1. low-density amorphous InGaZnO4 (5.53 g/cm³), Zn atom (bonded to 4 O at 1.88 to 2.02 Å), pristine, quenched model 6: LAK on r2SCAN geometries (remark: such values missed their lab check; a learned potential made the glass) ⁶⁷Zn C_Q 25.6 MHz